DFT (PBEsol) run on zb-ZnO:Mg with Mg on 8.33% of cation sites, cell and ions relaxed to zero stress, single Zn44Mg4O48 SQS cell (remark: not checked against measurements) finished: lattice constant a = 4.549 Å
optB88-vdW//rev-vdW-DF2 run on the reaction Al(CH3)3F* + MoO2F* → Al(CH3)2F* + MoO2(CH3)F* on Mo(110) (remark: the same calculation in rev-vdW-DF2 missed its lab check; close to its periodic image, so may depend on the cell's size; only an estimate, as no saddle converged) finished: activation barrier from the separately adsorbed reactants = 0.21 eV
hybrid DFT (HSE06) run on zinc-blende GaAs (F-43m), Sb on Ga's site, charge +1, 1 unpaired electron (remark: from a small supercell, whose images affect the defect strongly) finished: distance from Sb to As (the nearest As) = 2.66 Å, stretching force constant between Sb and As (the nearest As) = 6.2 eV/Å², distance from Sb to As (the 2nd to 4th nearest As) = 2.66 Å, stretching force constant between Sb and As (the 2nd to 4th nearest As) = 5.2 eV/Å²
r2SCAN+rVV10 on rev-vdW-DF2 geometries run on (0001) face of bare cobalt, ordered monolayer of the amine C18H39N (R-NH2 → RNH2*, R = octadecyl), grafting density 3.81 molecules/nm², 1 per simulation cell (remark: this kind of calculation missed its lab check; such changes were mostly too negative) finished: change in work function on coating = -2.66 eV